Computed values

compound & symmetry & system & functional & result \\
\hline
Co2Ni7 & P-31m & - & EAM (force field) & bulk modulus B 179 GPa \\
TaPd$_2$ & I4/mmm, no. 139 & (0 0 1) face, 16.7 Å slab & optPBE-vdW & electronic DOS in a window of about ±0.2 eV centered on the Fermi energy 0.658 states/eV per atom \\